Calculated properties

Calculations on a single Mg_Al defect 1.1 Å beneath the Al-terminated Al3Ti(110) surface with BEEF-vdW on rescaled rev-vdW-DF2 geometries (remark: the same calculation in rev-vdW-DF2 missed its lab check on pure metals) yield an E_f(Mg_Al) with respect to solid Mg and Al of 0.93 eV and an energy of segregation from the corresponding site 4.0 Å deep to this site (negative if favorable) of -0.12 eV.